First-principles data

Task: estimate the PBEsol result for orthorhombic Ca2RhCuGa [Imm2, #44].
Answer: compression modulus 68 GPa

Q: What does PET-OMat-S (machine-learned potential) give for tetragonal Li2MgZnSb2 [P-4m2, #115]?
A: The compression modulus is 38 GPa.

Task: estimate the HSE06 result for tetragonal Pt2Ag2Zn [I4/mmm, #139].
Answer: compression modulus 144 GPa

Q: What does HSE06 give for HfPdAgCd [F-43m]?
A: The compression modulus is 128 GPa.